Calculated properties

r2SCAN ΔSCF on r2SCAN+rVV10 geometries predicts that a surface Ge atom (bonded to 3 Ge, and to B of the adsorbate; 0.4 Å below the adsorbate-free surface's top heavy atom) beside reacted BCl3 (split into BCl2 (on Ge) and Cl (on Ge)) on bare (100)-oriented germanium surface with asymmetric dimers in a primitive (2×2) pattern (adsorbate coverage of 0.78 per nm²) (remark: its lab check passed, but had no case like this; a 3p hole stands in for the 3d one; other products may be lower) has a core-level Ge 3d5/2 binding energy (from the vacuum level of the adsorbate-free surface, calibrated to one measured line) of 33.82 eV, a core-level Ge 3d5/2 binding-energy shift (relative to the substrate's own line) of 0.02 eV, an initial-state part of the Ge 3d5/2 shift (relative to the substrate's own line) of -0.11 eV and a final-state (screening) part of the Ge 3d5/2 shift (relative to the substrate's own line) of 0.13 eV.